Calculated properties

hybrid DFT (HSE06) run on WTe2, nanosheet, two layers, turned 180°, Te over W finished: calculated E_g^dir = 1.583 eV
hybrid DFT (HSE06) run on SnS2, nanosheet finished: calculated E_g^dir = 2.689 eV
hybrid DFT (HSE06) run on InSe, nanosheet, two layers, turned 180°, Se over a hollow finished: calculated E_g^dir = 1.808 eV
PBE+D3(BJ) run on MoS2, nanosheet, two layers, turned 180°, S over a hollow finished: calculated E_g^dir = 1.745 eV
r²SCAN+rVV10 run on WS2, nanosheet, two layers, parallel, S over W finished: calculated E_g^dir = 1.975 eV
DFT (r2SCAN) run on ZrSeTe, nanosheet, two layers, turned 180°, Te over Zr (remark: doubtful: the smearing may have much effect on the result) finished: calculated E_g^dir = 0.743 eV
DFT-PBE run on PtS2, nanosheet, two layers, turned 180°, S over S finished: calculated E_g^dir = 1.505 eV
LAK run on GaSe, nanosheet finished: calculated E_g^dir = 2.975 eV
r²SCAN+rVV10 run on BiSbSeTe2, nanosheet, two layers, turned 180°, Te over Sb finished: calculated E_g^dir = 0.695 eV
hybrid DFT (HSE06) run on Zn2PBr, nanosheet finished: calculated E_g^dir = 1.275 eV
HSE06@PBE run on AsSbSe2Te, nanosheet, two layers, parallel, Se over Se (remark: doubtful) finished: calculated E_g^dir = 0.987 eV
SCAN run on ZrS2, nanosheet finished: calculated E_g^dir = 2.032 eV
HSE06@PBE run on GeBi2Te4, nanosheet, two layers, parallel, Te over Bi finished: calculated E_g^dir = 1.082 eV
PBE0@PBE run on HfSSe, sheet, two layers, parallel, S over S finished: calculated E_g^dir = 3.214 eV
HSE06@PBE run on BiSbSTe2, nanosheet finished: calculated E_g^dir = 1.542 eV
DFT (LDA) run on InGaSe2, nanosheet, two layers, turned 180°, Se over a hollow finished: calculated E_g^dir = 0.914 eV
r²SCAN+rVV10 run on GeBiSbTe4, nanosheet, two layers, parallel, Te over Te (remark: doubtful: the gap is so narrow that the bands may be crossed or inverted) finished: calculated E_g^dir = 0.163 eV
PBE+D3 run on Sb2SSeTe, nanosheet finished: calculated E_g^dir = 1.078 eV
DFT (LDA) run on MoSTe, sheet, two layers, turned 180°, Te over S (remark: doubtful: the gap is so narrow that the bands may be crossed or inverted) finished: calculated E_g^dir = 0.454 eV
GLLB-SC run on MoSeTe, sheet, two layers, parallel, Se over a hollow finished: calculated E_g^dir = 0.979 eV
PBE+rVV10L run on InS, nanosheet finished: calculated E_g^dir = 1.894 eV
hybrid DFT (HSE06) run on MoTe2, nanosheet, two layers, turned 180°, Te over Mo finished: calculated E_g^dir = 1.582 eV
HSE06@PBE run on MoSe2, nanosheet, two layers, turned 180°, Se over a hollow finished: calculated E_g^dir = 2.083 eV
PBE+D3(BJ) run on TiSe2, nanosheet, two layers, parallel, Se over Se finished: calculated E_g^dir = 0.712 eV
hybrid DFT (HSE06) run on Sb2Se2Te, nanosheet, two layers, parallel, Se over Se finished: calculated E_g^dir = 1.122 eV
HSE06@PBE run on SnSe2, sheet, two layers, turned 180°, Se over Se finished: calculated E_g^dir = 1.687 eV
hybrid DFT (HSE06) run on In2SeS, nanosheet, two layers, turned 180°, Se over a hollow finished: calculated E_g^dir = 2.000 eV
hybrid DFT (HSE06) run on PtSe2, nanosheet, two layers, turned 180°, Se over a deeper Se finished: calculated E_g^dir = 1.596 eV
DFT (LDA) run on InGaSeTe, nanosheet finished: calculated E_g^dir = 1.632 eV
GLLB-SC run on Zn2PI, sheet, two layers, parallel, I over P finished: calculated E_g^dir = 1.662 eV
LDA (VWN) run on ZrSSe, nanosheet, two layers, turned 180°, S over S finished: calculated E_g^dir = 1.117 eV
hybrid DFT (HSE06) run on BN, sheet, two layers, parallel, N over N (remark: doubtful: the step to a band edge, which was taken from another method's bands, may not hold here) finished: calculated E_g^dir = 5.450 eV